Computed values

B3LYP-D4/C-PCM predicts that the first transition state in the aqueous cleavage of the Si-C bond of SiH-CH2 at a corner of the cage Si4(CH2)6, whose other corners bear H (a cluster model of SiC) by acid hydrolysis with H3O⁺ (3 further explicit waters, etchant at 1 mol/L, dissociative path; at this point: 3 H transfers) has a silicon–carbon separation along the bond to the leaving group of 1.974 Å and a magnitude of the imaginary wavenumber of 311 cm-1.
B3LYP-D4/C-PCM gives the intermediate in the aqueous cleavage of the Si-C bond of Si(OH)2F-CH3 (a cluster model of a low-k organosilicate) by water (helped by NH3) (3 further explicit waters, etchant at 1 mol/L, associative path; at this point: adduct) a silicon–carbon separation along the bond to the leaving group of 1.875 Å.
B3LYP-D4/C-PCM predicts that the first transition state in the aqueous cleavage of the Si-C bond of Si(OH)3-CH2F (a cluster model of a low-k film, as made or after a plasma) by water (3 further explicit waters, in pure water, associative path; at this point: Si-O forms and 2 H transfers) has a silicon–carbon separation along the bond to the leaving group of 1.915 Å, a magnitude of the imaginary wavenumber of 692 cm-1, an incipient Si–O bond length of 1.812 Å and an angle of the bond being formed to the leaving-group bond of 85 deg.
ωB97X-D3(BJ) gives the exchange reaction SiF₃CH₂CH₃(g) + Zn(C₂H₅)₂(g) → SiF₂(CH₂CH₃)₂(g) + Zn(C₂H₅)F(g) a length of the new silicon–carbon bond in the first reaction product of 1.85 Å, a Mayer bond order of the first product's new silicon–carbon bond of 1.10, a Si Hirshfeld charge (first product) of 0.50 e, a length of the newly formed Zn–F bond in the second product of 1.76 Å, a Zn–F Mayer bond order in the second product (new bond) of 0.79 and a Zn Hirshfeld charge (product 2) of 0.56 e.
ωB97X-D3(BJ) gives the reactant complex of the gas-phase reaction Al(CH3CH(CH3)O)(CH3)2 + SiF(OSiH3)3 → Al(CH3CH(CH3)O)(CH3)F + Si(CH3)(OSiH3)3 (singlet; second reactant: a molecular model of a fluoride; surface modeled: silica) a Si-C bond distance (bond that forms during the reaction) of 3.95 Å and a bond order (Mayer) of the Si–C bond formed on going from reactants to products of 0.00.
ωB97X-D3(BJ) predicts that the barrier-top structure of the gas-phase ligand exchange W(CH₃)₆ + SiH₃N(CH₃)₂ → W(N(CH₃)₂)(CH₃)₅ + SiH₃CH₃ (singlet-state reaction) has a d(Si–C) of the forming bond of 2.13 Å and a Mayer bond index for the forming Si-C bond of 0.68.
ωB97X-D3(BJ) gives the reactant complex of the gas-phase reaction Hf(CH3)2Cp2 + Si(OH)3(Si(OH)3) → Hf(Si(OH)3)(CH3)2Cp + Si(OH)3(cyclo[CHCHCHCHCH]) (singlet; second reactant: a molecular model of an oxygen vacancy, which is an Si-Si bond; surface modeled: silica) a Si-C bond distance (bond that forms during the reaction) of 4.08 Å and a bond order (Mayer) of the Si–C bond formed on going from reactants to products of 0.00.
ωB97X-D3(BJ) gives the transition state of the gas-phase ligand exchange SiH(CH3)2(N(CH3)2) + SiH4 → SiH2(CH3)(N(CH3)2) + SiH3CH3 (singlet path) a r_Si–C (breaking bond) of 2.16 Å, a Mayer bond order for the Si-C bond being cleaved of 0.56, a r_Si–H (breaking bond) of 1.65 Å, a Mayer bond order for the Si-H bond being cleaved of 0.45, a d(Si–H) of the forming bond of 1.68 Å and a Mayer bond index for the forming Si-H bond of 0.38.
B3LYP-D4/C-PCM gives the intermediate in the aqueous oxidation of the Si-C bond of Si(OSiH3)(OH)2-CH3 (a cluster model of a low-k organosilicate) by H2SO5 (3 further explicit waters, etchant at 1 mol/L, its parts already together, multistep oxidation; at this point: adduct) a silicon–carbon separation along the bond to the leaving group of 1.861 Å.
B3LYP-D4/C-PCM gives the fourth transition state in the aqueous cleavage of the Si-C bond of SiF3-C(SiH3)3 (a cluster model of SiC or SiCO) by F⁻ (3 further explicit waters, etchant at 1 mol/L, associative path; at this point: 3 H transfers) a silicon–carbon separation along the bond to the leaving group of 5.716 Å and a magnitude of the imaginary wavenumber of 490 cm-1.
ωB97X-D3(BJ) gives the gas-phase ligand-exchange TS for WH₂(CH₃)₄ + SiH₄ → WH₃(CH₃)₃ + SiH₃CH₃ (singlet-state reaction) a d(Si–C) of the forming bond of 2.03 Å and a Mayer bond index for the forming Si-C bond of 0.79.
ωB97X-D3(BJ) gives the gas-phase reaction Hf(CH3)2Cp2 + Si(OH)3(Si(OH)3) → Hf(Si(OH)3)(CH3)2Cp + Si(OH)3(cyclo[CHCHCHCHCH]) (second reactant: a molecular model of an oxygen vacancy, which is an Si-Si bond; surface modeled: silica) a length of the newly formed Si–C bond in the second product of 1.88 Å, a Si–C Mayer bond order in the second product (new bond) of 0.95 and a Si Hirshfeld charge (product 2) of 0.52 e.